Simulation summary

DFT (LDA) gives Sr3Zn6Ga3Pb2Ge [Fmm2] (remark: doubtful: it includes the strain energy of another functional's geometry) a mixing energy relative to SrZn₂GaGe and SrZn₂GaPb in the I4mm structure of 1.031 meV atom⁻¹.